Calculated properties

1. Cd3Ga2O6 (space group R3m), under uniaxial strain of +3% in the [11-20] direction, other dimensions fixed: MACE-MPA-0 (machine-learned potential) energy relative to the unstrained cell 4.980 meV/atom, uniaxial stress, positive in tension 3.680 GPa
2. Mo3N5W2 (space group P-6m2), uniaxially strained by +0.8% along [0001]: r2SCAN+rVV10 (remark: doubtful: it includes the strain energy of another functional's geometry) energy relative to the unstrained cell 2.473 meV/atom
3. HgZnSe2 (space group P3m1), -1.6% biaxial strain in the (10-10) plane: Stillinger-Weber (force field) energy relative to the unstrained cell 3.895 meV/atom, mean in-plane stress, positive in tension -1.560 GPa
4. O5Ta2 (space group Pmm2), +3.6% biaxial (001) strain at constant perpendicular cell length: PET-OMat-S+D3(BJ) (machine-learned potential) energy relative to the unstrained cell 45.31 meV/atom, mean in-plane stress, positive in tension 15.14 GPa
5. AlLi3SrTe4 (space group P-43m), +2% equibiaxial strain in (001): PET-OMat-S (machine-learned potential) energy relative to the unstrained cell 3.695 meV/atom, mean in-plane stress, positive in tension 0.911 GPa
6. C4GeSi5 (space group I-4), +1% biaxial (001) strain at constant perpendicular cell length: rev-vdW-DF2 energy relative to the unstrained cell 2.981 meV/atom, mean in-plane stress, positive in tension 3.832 GPa
7. As3In4P (space group Pmm2), -2.4% equibiaxial strain in (001): PET-MAD-S 1.6 (machine-learned potential) energy relative to the unstrained cell 7.187 meV/atom, mean in-plane stress, positive in tension -1.778 GPa
8. tetragonal ZrOS (space group P4/nmm), -1% biaxial strain in the (001) plane: GGA-PBE energy relative to the unstrained cell 2.948 meV/atom, mean in-plane stress, positive in tension -3.264 GPa
9. CdPb6Se8Zn (space group P2/m), +3% biaxial (001) strain at constant perpendicular cell length: PET-OMAD-S (machine-learned potential) energy relative to the unstrained cell 15.01 meV/atom, mean in-plane stress, positive in tension 2.784 GPa
10. MgCd2Zn3O6 (space group Cm), +3.6% biaxial strain in the (100) plane, other dimensions held: MACE-MPA-0+D3(BJ) (machine-learned potential) energy relative to the unstrained cell 24.55 meV/atom, mean in-plane stress, positive in tension 7.612 GPa
11. HfO4Zr (space group P-4m2), +0.75% equibiaxial strain in (001): DFT-LDA energy relative to the unstrained cell 2.141 meV/atom, mean in-plane stress, positive in tension 4.596 GPa
12. Al5Cu3Pt2 (space group P4/mmm), +0.75% equibiaxial strain in (001): GGA-PBE energy relative to the unstrained cell 0.575 meV/atom, mean in-plane stress, positive in tension 0.532 GPa
13. CdHgSSe (space group R3m), -3% equibiaxial strain in (0001): GGA-PBEsol energy relative to the unstrained cell 14.41 meV/atom, mean in-plane stress, positive in tension -2.781 GPa
14. Co2Ni2Si7W (space group R3m), +0.5% equibiaxial strain in (0001): SevenNet-l3i5 (machine-learned potential) energy relative to the unstrained cell 0.449 meV/atom, mean in-plane stress, positive in tension 1.081 GPa
15. BiSbTe3 (space group P2/m), under uniaxial strain of +3% in the [010] direction, other dimensions fixed: vdW-DF-cx (remark: doubtful) energy relative to the unstrained cell 6.407 meV/atom
16. CdHgSeTe (space group Pmm2), -2% biaxial strain in the (001) plane: revPBE+D3(BJ) energy relative to the unstrained cell 2.622 meV/atom, mean in-plane stress, positive in tension -0.673 GPa
17. GeS5Se5Sn4 (space group P3m1), under uniaxial strain of -3% in the [11-20] direction, other dimensions fixed: PBE+D3(BJ) energy relative to the unstrained cell 8.041 meV/atom, uniaxial stress, positive in tension -3.723 GPa
18. C5Si4Sn (space group I-4m2), +0.75% equibiaxial strain in (001): GFN1-xTB (tight binding) energy relative to the unstrained cell 1.402 meV/atom, mean in-plane stress, positive in tension 2.542 GPa
19. MoW2 (space group Cmme), +3.6% biaxial (001) strain at constant perpendicular cell length: EAM (force field) energy relative to the unstrained cell 78.55 meV/atom, mean in-plane stress, positive in tension 20.11 GPa
20. Pb2HfTiO6 (space group Pmm2), +1.5% uniaxial strain along [010], other dimensions held: GGA-PBE energy relative to the unstrained cell 1.973 meV/atom, uniaxial stress, positive in tension 3.339 GPa
21. HfTi3O8 (space group P2), +3% biaxial strain in the (001) plane: PET-OMAD-S+D3(BJ) (machine-learned potential) energy relative to the unstrained cell 18.60 meV/atom, mean in-plane stress, positive in tension 9.079 GPa
22. CdO2Zn (space group P3m1), uniaxially strained by +0.75% along [0001]: PET-OMat-S (machine-learned potential) energy relative to the unstrained cell 0.266 meV/atom, uniaxial stress, positive in tension 0.807 GPa
23. MoW (space group Cmmm), -1.5% equibiaxial strain in (010): GGA-PBE (remark: doubtful) energy relative to the unstrained cell 11.64 meV/atom
24. FeIrMn2 (space group Fm-3m), uniaxially strained by +0.5% along [001]: SevenNet-l3i5 (machine-learned potential) energy relative to the unstrained cell 0.164 meV/atom, uniaxial stress, positive in tension 0.849 GPa